DFT results

CoGe₂La(110) in Cmcm; r2SCAN; surface energy: 1.17 J/m²
Be₂O₇Y₂Zr(314̄) in C2/c; r2SCAN; surface energy: 0.96 J/m²
MgCo2Ge2 in I4/mmm, (105) surface, no spin; r2SCAN; surface energy: 1.13 J/m²
AlC₃NSi₃(101̄0) in P3m1; r2SCAN (remark: may be polar); surface energy: 3.18 J/m²